lithium hexafluorohafnate (space group P-31m, No. 162) by DFT-HSE06 → calculated smallest direct gap 10.04 eV
LaPtSi3 (space group I4mm) by DFT-r2SCAN (remark: without LO-TO splitting) → top optical phonon 381 cm⁻¹
TaKSe2 (space group P-6m2, No. 187) by DFT-r2SCAN → mean electron mass 0.58 electron masses
ZnCaSi (space group Cmcm, No. 63) by HSEsol → density of states within about 0.4 eV of the Fermi level 0.180 states/eV per atom
Al4Cu2Fe (space group I4/mmm, No. 139) by PET-OMat-S (machine-learned potential) → elastic constant C44 75.42 GPa, Poisson's ratio (Hill average) 0.249, longitudinal speed of sound in a polycrystal 6.289 km/s, transverse speed of sound in a polycrystal 3.635 km/s, elastic Debye temperature 497.2 K
NiTiSrAs2 (space group I-4m2, No. 119) by DFT-PBEsol → energy of formation -0.91 eV per atom
YEu4Ba (space group P4/mmm, No. 123) by DFT-PBEsol → calculated band gap 0.00 eV
ZnSr2SeO6 (space group Fm-3m, No. 225) by DFT-r2SCAN (remark: doubtful) → hole mass (harmonic mean over directions) 1.138 m_e
InSbO3 (space group R3m) by DFT-PBEsol → volume 15.7 Å³ per atom
CuTiSiP (space group P4/nmm, No. 129), lattice fixed to that of ZrCuSiP by DFT-r2SCAN → mean distance to the nearest neighbour 2.543 Å, mean distance from the Ti site to its 12 nearest neighbours 2.889 Å
Ir7Nb (space group Fm-3m, No. 225), lattice fixed to that of ZrIr7 by r2SCAN+SOC → density of states within about 0.2 eV of the Fermi level 0.785 states/eV per atom
In8Bi3P5 (space group I-4m2) by DFT-PBEsol → shear modulus (Hill average) 20.28 GPa, Young's modulus (Hill average) 53.68 GPa, highest zone-centre vibration of the computed cell 286.5 cm⁻¹, energy of mixing from InP and InBi in the F-43m structure 81.65 meV/atom, Poisson's ratio (Hill average) 0.324, longitudinal speed of sound in a polycrystal 3.615 km/s
LuAgSSe (space group R-3m) by DFT-r2SCAN → hole mass (harmonic mean over directions) 0.969 m_e
Ti4GaGeN2 (space group P-6m2) by HISS → density of states within about 0.2 eV of the Fermi level 0.355 states/eV per atom
Ga2Se2Te (space group R3m) by DFT-HSE06 → calculated band gap 0.00 eV
MnRuSn4 (space group I422) by DFT-HSE06 → net moment 0.63 μB per atom
BaAs (space group P-62m, No. 189) by PET-OMat-S (machine-learned potential) → shear modulus (Hill average) 15.55 GPa, Young's modulus (Hill average) 39.93 GPa, elastic constant C11 50.15 GPa, elastic constant C12 24.10 GPa, elastic constant C13 19.66 GPa, elastic constant C33 50.22 GPa
NiLaBN (space group P4/nmm, No. 129) by mBEEF (remark: doubtful: it includes the strain energy of another functional's geometry) → energy of formation -1.01 eV per atom
Zn4CdMgTe6 (space group P3m1, No. 156) by DFT-r2SCAN → hole mass (harmonic mean over directions) 0.360 m_e
Al3P2As (space group I-4m2), +1.5% biaxial strain in the (001) plane by MN15-L → calculated smallest direct gap 2.255 eV
Ge6S5Se (space group P-3m1) by MACE-MPA-0 (machine-learned potential) (remark: without LO-TO splitting) → top optical phonon 237 cm⁻¹
W5Ti2 (space group R-3m, No. 166) by WC → density of states within about 0.2 eV of the Fermi level 0.825 states/eV per atom
Rb2TiCl2Br4 (space group C2/m) by DFT-r2SCAN (remark: doubtful) → mean electron mass 2.70 electron masses
CdN6 (space group C2, No. 5), under uniaxial strain of -1.2% in the [100] direction by DFT-r2SCAN → volume 14.2 Å³ per atom